formula  case  theory  remark  formation energy of the 0 charge state [eV]  formation energy of the -1 charge state [eV]  formation energy of the -2 charge state [eV]
oxygen vacancy near the interface of germanium (001) with SiO₂  0.4 Å into the Ge from interface 2, at a site bonded to 2 Ge, Fermi level at the VBM of Ge, against O2 molecules  r²SCAN  one site in one model; not checked against measurements  2.86  4.33  4.55